Calculated properties

titanium cobalt ruthenium silicide (TiCoRu3Si10) [R3m, no. 160], cell parameters taken from TiCoNi3Si10 / PBE / calculated bandgap: 0.0 eV
CoCuSn2 [P-3m1] / optB86b-vdW / volume: 18 A^3/atom
HfSe2 [P63/mmc] / rev-vdW-DF2 / ρ_calc: 7.500 g/cc / mean nearest-neighbour distance: 2.694 Å / lattice parameter a: 3.648 Å / lattice constant c: 12.93 Å / average distance from the Se site to its 3 nearest neighbors: 2.694 Å; vs lab value: HfSe2 (P-3m1): density = 7.46 g/cm³
magnesium aluminum silicide (MgAlSi) [P4/nmm, no. 129] / PBEsol / ρ_calc: 2.464 g/cc / mean nearest-neighbour distance: 2.632 Å / lattice parameter a: 3.965 Å / lattice constant c: 6.805 Å / average distance from the Mg site to its 13 nearest neighbors: 3.119 Å